First-principles data

the gas-phase ion-pair formation e⁻ + HfOF → HfO⁺ + F⁻ + e⁻ by ωB97M-V//ωB97X-D3(BJ) (remark: not checked against measurements) => thermochemical threshold Eth(0 K) 10.36 eV
gas-phase dissociative electron attachment e⁻ + SiMe2(OSiMe3) → SiMe2⁻ + OSiMe3 by PBE0-D3(BJ)//ωB97X-D3(BJ) (remark: not checked against measurements) => thermochemical threshold Eth(0 K) 4.03 eV
dissociative ionization of gaseous BiF3 into BiF2 + F⁺ + 2 e⁻ by electron impact by PBE0-D3(BJ)//ωB97X-D3(BJ) (remark: not checked against measurements) => thermochemical threshold Eth(0 K) 21.73 eV
the gas-phase dissociative electron attachment e⁻ + RhCp(N2) → Rh(N2) + Cp⁻ by PBE0-D3(BJ)//ωB97X-D3(BJ) (remark: not checked against measurements; a ground state's spin is unsure) => thermochemical threshold Eth(0 K) 1.39 eV
Ca(O2CH)⁻ formation through loss of neutral O2CH in DEA to gaseous Ca(O2CH)2 by ωB97M-V//ωB97X-D3(BJ) (remark: not checked against measurements) => thermochemical threshold Eth(0 K) 5.06 eV
dissociative ionization of gaseous CoH(CO)4 into Co(CO)4 + H⁺ + 2 e⁻ by electron impact by PBE0-D3(BJ)//ωB97X-D3(BJ) (remark: not checked against measurements; the double hybrid and the other functionals disagree) => thermochemical threshold Eth(0 K) 16.07 eV
ion-pair production in the gas phase (e + SbO2(OH) → SbO2⁺ + OH⁻ + e) by r²SCAN-D4//ωB97X-D3(BJ) (remark: not checked against measurements; a ground state's spin is unsure) => thermochemical threshold Eth(0 K) 11.13 eV
O-loss channel forming WOI⁻ in DEA to gaseous WO2I by B2GP-PLYP-D3(BJ)//ωB97X-D3(BJ) (remark: not checked against measurements; a ground state's spin is unsure) => thermochemical threshold Eth(0 K) 5.45 eV
the gas-phase dissociative ionization e⁻ + SiMeEt → SiMe⁺ + C2H5 + 2 e⁻ by ωB97M-V//ωB97X-D3(BJ) (remark: not checked against measurements) => thermochemical threshold Eth(0 K) 9.83 eV
the gas-phase dissociative electron attachment e⁻ + C2H5F → CH2F⁻ + CH3, parent molecule: fluoroethane by B2GP-PLYP-D3(BJ)//ωB97X-D3(BJ) (remark: not checked against measurements) => thermochemical threshold Eth(0 K) 3.73 eV
process e⁻ + B(CF3)Cl2 → BCl2 + CF3⁻ (dissociative attachment, gas phase) by B2GP-PLYP-D3(BJ)//ωB97X-D3(BJ) (remark: not checked against measurements) => thermochemical threshold Eth(0 K) 2.54 eV
loss of Br⁻ from IrOBr4 on gas-phase electron attachment to leave neutral IrOBr3 by B2GP-PLYP-D3(BJ)//ωB97X-D3(BJ) (remark: not checked against measurements) => thermochemical threshold Eth(0 K) -2.38 eV
the gas-phase dissociative ionization e⁻ + Si(NMe2)3(OiPr) → Si(NMe2)3⁺ + OiPr + 2 e⁻ by B2GP-PLYP-D3(BJ)//ωB97X-D3(BJ) (remark: not checked against measurements) => thermochemical threshold Eth(0 K) 10.09 eV
the gas-phase dissociative electron attachment e⁻ + SnMe2I2 → SnMeI2⁻ + CH3 by CCSD(T)//ωB97X-D3(BJ) (remark: not checked against measurements) => thermochemical threshold Eth(0 K) -0.45 eV
gas-phase dissociative electron attachment e⁻ + FeMe → Fe + CH3⁻ by CCSD(T)//ωB97X-D3(BJ) (remark: not checked against measurements; spin-contaminated) => thermochemical threshold Eth(0 K) 1.64 eV
the gas-phase ion-pair formation e⁻ + InCl2(NMe3) → InCl(NMe3)⁺ + Cl⁻ + e⁻ by B2GP-PLYP-D3(BJ)//ωB97X-D3(BJ) (remark: not checked against measurements) => thermochemical threshold Eth(0 K) 6.58 eV